{"compound": "PaScRb2S4", "space_group": "P2/m, no. 10", "method": "r²SCAN+rVV10", "nearest neighbours (Sc–S) [Å]": 2.65, "nearest neighbours (Pa–S) [Å]": 2.75, "nearest neighbours (Rb–S) [Å]": 3.22}
{"compound": "AgPt2Y", "space_group": "I4/mmm, no. 139", "method": "r2SCAN", "nearest neighbours (Pt–Ag) [Å]": 2.92, "nearest neighbours (Y–Pt) [Å]": 2.92}
{"compound": "Pt2GeSi2", "space_group": "P21/m, no. 11", "method": "r2SCAN", "nearest neighbours (Pt–Si) [Å]": 2.38, "nearest neighbours (Si–Si) [Å]": 2.39, "nearest neighbours (Pt–Ge) [Å]": 2.49}
{"compound": "TiNb", "space_group": "P21/m", "method": "r2SCAN", "nearest neighbours (Ti–Nb) [Å]": 2.78, "nearest neighbours (Nb–Nb) [Å]": 2.80}
{"compound": "GaZrY", "space_group": "P4/nmm, no. 129", "method": "r2SCAN", "nearest neighbours (Zr–Ga) [Å]": 2.95, "nearest neighbours (Y–Ga) [Å]": 3.09}
{"compound": "Ti2Co2Ni", "space_group": "Cmcm", "method": "r2SCAN", "nearest neighbours (Ti–Co) [Å]": 2.44, "nearest neighbours (Ti–Ni) [Å]": 2.51}
{"compound": "Nb3TiLaBa4O15", "space_group": "P3m1, no. 156", "method": "r2SCAN", "nearest neighbours (Nb–O) [Å]": 1.86, "nearest neighbours (Ti–O) [Å]": 1.87, "nearest neighbours (La–O) [Å]": 2.45, "nearest neighbours (Ba–O) [Å]": 2.71}
{"compound": "Cu2CaSrF8", "space_group": "I-4, no. 82", "method": "r2SCAN", "nearest neighbours (Cu–F) [Å]": 1.89, "nearest neighbours (Ca–F) [Å]": 2.31, "nearest neighbours (Sr–F) [Å]": 2.43}
{"compound": "InPd8Mn2", "space_group": "C2/m, no. 12", "method": "r2SCAN", "nearest neighbours (Mn–Pd) [Å]": 2.68, "nearest neighbours (Pd–In) [Å]": 2.74}
{"compound": "Co2Y13", "space_group": "P-1, no. 2", "method": "r2SCAN", "nearest neighbours (Y–Co) [Å]": 2.64, "nearest neighbours (Y–Y) [Å]": 3.57}
{"compound": "PuSbOSe2", "space_group": "P4/nmm, no. 129", "method": "r²SCAN+rVV10", "nearest neighbours (Pu–O) [Å]": 2.34, "nearest neighbours (Sb–Se) [Å]": 2.60}
{"compound": "AgLaSi2", "space_group": "P21/m, no. 11", "method": "r2SCAN", "nearest neighbours (Si–Si) [Å]": 2.38, "nearest neighbours (Ag–Si) [Å]": 2.53, "nearest neighbours (La–Si) [Å]": 3.21}
{"compound": "PmNaCs2Cl6", "space_group": "Fm-3m, no. 225", "method": "r²SCAN+rVV10", "nearest neighbours (Pm–Cl) [Å]": 2.69, "nearest neighbours (Na–Cl) [Å]": 2.70, "nearest neighbours (Cs–Cl) [Å]": 3.81}
{"compound": "Re6Rb4S13", "space_group": "C2/c, no. 15", "method": "r²SCAN+rVV10", "nearest neighbours (S–S) [Å]": 2.10, "nearest neighbours (Re–S) [Å]": 2.39, "nearest neighbours (Rb–S) [Å]": 3.16}
{"compound": "AuKAsS3", "space_group": "C2/m, no. 12", "method": "r²SCAN+rVV10", "nearest neighbours (As–S) [Å]": 2.10, "nearest neighbours (Au–S) [Å]": 2.30, "nearest neighbours (K–S) [Å]": 3.27}
{"compound": "Ca2NiMnO6", "space_group": "P312", "method": "r²SCAN+U", "nearest neighbours (Ni–O) [Å]": 1.88, "nearest neighbours (Mn–O) [Å]": 1.89, "nearest neighbours (Ca–O) [Å]": 2.35}